Relaxed structures from a DFT study of a free-standing 0.43 nm thick (111) film of OsAl (Pm-3m); 5 atomic layers, both faces Al-terminated

They can include metastable forms, forms that only their symmetry keeps from distorting, and reference structures, such as a clean host or a free molecule. Many lattices were held, and may come from another functional.

A film (3 Al and 2 Os atoms), relaxed in PBEsol:
5
Lattice="4.2392 0 0 2.1196 3.6713 0 0 0 18.5" pbc="T T F"
Al 4.239 2.448 7.622
Os 0 0 8.357
Al 2.12 1.224 9.25
Os 4.239 2.448 10.143
Al 0 0 10.878

A film (3 Al and 2 Os atoms), relaxed in r2SCAN:
5
Lattice="4.2392 0 0 2.1196 3.6713 0 0 0 18.5" pbc="T T F"
Al 4.239 2.448 7.646
Os 0 0 8.344
Al 2.12 1.224 9.25
Os 4.239 2.448 10.156
Al 0 0 10.854

A film (3 Al and 2 Os atoms, net moment 1.3 μB), relaxed in r2SCAN:
5
Lattice="4.2392 0 0 2.1196 3.6713 0 0 0 18.5" pbc="T T F"
Al 4.239 2.448 7.651
Os 0 0 8.327
Al 2.12 1.224 9.25
Os 4.239 2.448 10.173
Al 0 0 10.849
